{"compound": "Sr₂HgGe", "space_group": "Pm3̄m, no. 221", "method": "PET-OMAD-S (machine-learned potential)", "transverse wave speed cT in a polycrystalline solid [km/s]": 1.810, "elastic-constant Debye temperature TD [K]": 195.4}
{"compound": "In₄SiO₈", "space_group": "C2/m, no. 12", "method": "SevenNet-0 (machine-learned potential)", "V/N [Å³ per atom]": 13.7}
{"compound": "CdMgZn₃O₅", "space_group": "P1, no. 1", "system": "+2.4% strain applied along the [010] axis", "method": "HSE", "lattice constant a [angstrom]": 4.651, "unit-cell edge length b [angstrom]": 5.853, "c-axis length [angstrom]": 5.672, "mass per unit volume [g/cc]": 5.341, "mean nearest-neighbour distance [angstrom]": 2.003, "distance from oxygen to the closest atom in its first coordination shell [angstrom]": 1.969}
{"compound": "Ba2PbTe3", "space_group": "P-3m1", "system": "+1% biaxial strain in the (0001) plane", "method": "r²SCAN", "calculated electronic band gap [eV]": 1.97}